According to r2SCAN+rVV10, orthorhombic C2HN3PbS in Pbca has a bulk over shear modulus of 1.88, a longitudinal sound speed of 2.81 km/s, a transverse sound speed of 1.56 km/s, a mean sound speed of 1.74 km/s, a Debye temperature of 210 K and a minimum lattice thermal conductivity of 0.54 W/(m K).
According to r2SCAN meta-GGA, TaW5Mo6 in Immm (remark: metallic, and in good metals electrons carry most of the heat) has a bulk over shear modulus of 2.07, a longitudinal sound speed of 5.69 km/s, a transverse sound speed of 3.09 km/s, a mean sound speed of 3.45 km/s, a Debye temperature of 408 K and a minimum lattice thermal conductivity of 1.0 W/(m K).
According to r2SCAN meta-GGA, tetragonal AgPd2Pt9 in P4/mmm (remark: metallic, and in good metals electrons carry most of the heat) has a bulk over shear modulus of 3.71, a longitudinal sound speed of 4.16 km/s, a transverse sound speed of 1.85 km/s, a mean sound speed of 2.09 km/s, a Debye temperature of 251 K and a minimum lattice thermal conductivity of 0.71 W/(m K).
According to r2SCAN meta-GGA, hexagonal BaGa2Ir3 in P6/mmm (remark: metallic, and in good metals electrons carry most of the heat) has a bulk over shear modulus of 2.03, a longitudinal sound speed of 4.47 km/s, a transverse sound speed of 2.44 km/s, a mean sound speed of 2.72 km/s, a Debye temperature of 307 K and a minimum lattice thermal conductivity of 0.75 W/(m K).
At the r2SCAN meta-GGA level, tetragonal CrMn3Pd12 in P4/mmm (remark: metallic, and in good metals electrons carry most of the heat) shows a bulk over shear modulus of 2.96, a longitudinal sound speed of 4.75 km/s, a transverse sound speed of 2.29 km/s, a mean sound speed of 2.58 km/s, a Debye temperature of 312 K and a minimum lattice thermal conductivity of 0.86 W/(m K).
According to r2SCAN meta-GGA, monoclinic MgN6Sc5 in C2/m (remark: metallic, and in good metals electrons carry most of the heat) has a bulk over shear modulus of 1.44, a longitudinal sound speed of 9.65 km/s, a transverse sound speed of 5.79 km/s, a mean sound speed of 6.40 km/s, a Debye temperature of 850 K and a minimum lattice thermal conductivity of 2.3 W/(m K).
According to r2SCAN+rVV10, cubic CuTe4Y2 in Fd-3m (remark: metallic, and in good metals electrons carry most of the heat) has a bulk over shear modulus of 3.47, a longitudinal sound speed of 3.54 km/s, a transverse sound speed of 1.62 km/s, a mean sound speed of 1.82 km/s, a Debye temperature of 171 K and a minimum lattice thermal conductivity of 0.38 W/(m K).
At the r2SCAN meta-GGA level, hexagonal B6HfNb2 in P6/mmm (remark: metallic, and in good metals electrons carry most of the heat) shows a bulk over shear modulus of 1.26, a longitudinal sound speed of 8.31 km/s, a transverse sound speed of 5.16 km/s, a mean sound speed of 5.69 km/s, a Debye temperature of 801 K and a minimum lattice thermal conductivity of 2.3 W/(m K).
According to r2SCAN meta-GGA, tetragonal Au3PdZr2 in P4mm (remark: metallic, and in good metals electrons carry most of the heat) has a bulk over shear modulus of 2.87, a longitudinal sound speed of 4.26 km/s, a transverse sound speed of 2.08 km/s, a mean sound speed of 2.33 km/s, a Debye temperature of 264 K and a minimum lattice thermal conductivity of 0.67 W/(m K).
At the r2SCAN meta-GGA level, Sc2CoGaSe in P4/nmm (remark: metallic, and in good metals electrons carry most of the heat) shows a bulk over shear modulus of 1.55, a longitudinal sound speed of 5.47 km/s, a transverse sound speed of 3.22 km/s, a mean sound speed of 3.56 km/s, a Debye temperature of 404 K and a minimum lattice thermal conductivity of 0.96 W/(m K).
According to r2SCAN meta-GGA, monoclinic OS3Zr2 in C2/m has a bulk over shear modulus of 1.73, a longitudinal sound speed of 4.98 km/s, a transverse sound speed of 2.85 km/s, a mean sound speed of 3.16 km/s, a Debye temperature of 353 K and a minimum lattice thermal conductivity of 0.84 W/(m K).
At the r2SCAN meta-GGA level, tetragonal CaLaPt in P4/mmm (remark: metallic, and in good metals electrons carry most of the heat) shows a bulk over shear modulus of 2.45, a longitudinal sound speed of 3.56 km/s, a transverse sound speed of 1.83 km/s, a mean sound speed of 2.05 km/s, a Debye temperature of 190 K and a minimum lattice thermal conductivity of 0.39 W/(m K).